| Crystal | System | Functional | Remark | Result |
|---|---|---|---|---|
| C2H2 adsorbed on Si-terminated HfSi(210) (axes b < c < a) | - | detailed balance with unit sticking on r2SCAN+rVV10//rev-vdW-DF2 | the same calculation in rev-vdW-DF2 missed its lab check on binding energies | base-10 logarithm of the desorption rate constant in s⁻¹ at 200 °C -9.7; base-10 logarithm of the desorption rate constant in s⁻¹ at 300 °C -5.0; base-10 logarithm of the desorption rate constant in s⁻¹ at 400 °C -1.7 |
| interstitial O in amorphous InGaZnO4 | at a site where it rests at charge 0 as a peroxide ion, with O bonded to Ga at 1.86 Å, Ga at 2.25 Å, and O bonded to Zn at 1.92 Å, Fermi level at the conduction band minimum, against ½O2 | hybrid DFT (HSE06) | a learned potential made the glass; not checked against measurements, and a related check on crystals missed; one site in one model; includes a lasting rearrangement of the glass | formation energy of the defect in the 0 charge state 1.05 eV; formation energy of the defect in the -2 charge state -1.49 eV |